nickel disilicide (Fm$\bar{3}$m) by DFT (PBE) => density of states within about 0.2 eV of the Fermi energy 0.304 states/eV per atom, Fermi velocity averaged over the Fermi surface 6.913 10⁵ m/s, arithmetic mean of the Voigt and Reuss shear moduli 47.33 GPa, E$_{VRH}$ 128.0 GPa, elastic stiffness constant C$_{11}$ 179.4 GPa, elastic stiffness constant C$_{12}$ 126.1 GPa
ordered SnS$_{0.5}$Se$_{0.5}$ (Pmn2$_{1}$), under biaxial strain of +3% in the (010) plane, other dimensions fixed by rev-vdW-DF2 => average electron effective mass 0.22 mₑ
BaSrZr2O6 (Fm-3m) by DFT-LDA => calculated direct gap E$_{g}$,dir 3.182 eV
diarsenic pentoxide (Fdd2), (100) in-plane biaxial strain of -2.4% by DFT-LDA => hole effective mass (harmonic mean over directions) 2.173 mₑ, strain energy E$_{s}$ 3.511 meV/atom, mean in-plane stress σ$_{∥}$ (positive = tensile) -1.713 GPa
ordered InP$_{0.5}$As$_{0.5}$ (P$\bar{4}$m2), +2.25% [001] uniaxial strain, lateral dimensions fixed by DFT (PBEsol) => lowest optical phonon frequency at Γ (imaginary shown as negative) 60.93 cm⁻¹
barium indium tantalate (P4/mmm), (110) in-plane biaxial strain of -1.5% by PET-OMat-S (machine-learned potential) => volume 15 Å3/atom
ordered Hf$_{0.5}$Zr$_{0.5}$SiO$_{4}$ (I$\bar{4}$m2), under biaxial strain of -4.5% in the (110) plane, other dimensions fixed by DFT (PBEsol) => hole effective mass (harmonic mean over directions) 2.207 mₑ, mean in-plane stress σ$_{∥}$ (positive = tensile) -29.29 GPa
Li$_{3}$CrB$_{2}$O$_{6}$ (P2$_{1}$/c) by r2SCAN meta-GGA => magnetization M 0.2 μB/atom